Computed values

At the DD-PBE0 on HSE06 geometries level, Te on O's site in monoclinic HfO2 (P21/c) (charge +1, spin 1/2, on the O site with 3 Hf at a mean 2.08 Å, about C1 symmetry, nucleus: Hf with 6 O at 2.02 to 2.29 Å and 1 Te at 2.68 Å, 2.68 Å from the atom with the most spin) (remark: this charge is never the stable one; the isotropic part lacks core polarization) shows an isotropic ¹⁷⁷Hf hyperfine coupling a of 95.0 MHz and an axial ¹⁷⁷Hf hyperfine coupling b (A∥ = a + 2b) of 12.0 MHz.